DFT results

| Crystal | Symmetry | Case | Functional | Remark | Result |
|---|---|---|---|---|---|
| AlBaPdSr(11-20) surface | R3m | 6.6 Å film | r2SCAN | - | mean nearest-neighbour distance 2.865 angstrom; distance between the top and bottom atomic planes of the slab 4.878 angstrom; minimum atomic pair distance r_min 2.407 angstrom |
| AlLa2Pd3Zn4 | P-4m2 | V_{Zn}[0] defect (site 2 of 3), 30-atom cell, from the pure elements | PBEsol | - | E_form 1.19 eV |
| Ge3Sn(11-20) surface | R-3 | 10.3 Å film | HISS | - | calculated E_gap 0.00 eV |
| AgSn4Sb5 | I4/mmm | (110) surface, 12.0 Å film | HSE12s | - | calculated E_gap 0.00 eV |
| CHfSiZr | P4/mmm | - | PBEsol | - | mean atomic volume 15.6 Å3/atom |
| L21 AlCu2Hf | - | Cu_{Al}[0] defect, 32-atom cell, from the pure elements | HSE06 | doubtful: it includes the strain energy of another functional's geometry | E_form 0.70 eV |
| CuPt3Y2(10-10) surface | P6_3/mmc | 14.1 Å film | HISS | - | calculated E_gap 0.00 eV |
| MgRuIrSn | F-43m | (110) surface, 4.4 Å film | r2SCAN | - | E_surf 1.70 J/m² |
| zinc-blende BP | F-43m | Te substituting for B, 1 in 27 | r2SCAN-L | doubtful: the moment doesn't fit the electron count, so bands are partly filled on this k-mesh | total spin magnetic moment of the cell 0.777 μ_B; largest local magnetic moment (spin contribution) 0.081 μ_B |
| Cd4S7SeSn2 | Pm | - | PET-MAD-S 1.6 (machine-learned potential) | - | bulk modulus B0 30 GPa |
| FNPd | P-1 | V_{Pd}[0] defect, 36-atom cell | HSE06 | - | DOS within ~0.4 eV of EF 0.115 states/eV per atom |
| Mg3S2Se(100) surface | Immm | 7.4 Å film | MS-PBEl | - | E_surf 0.75 J/m² |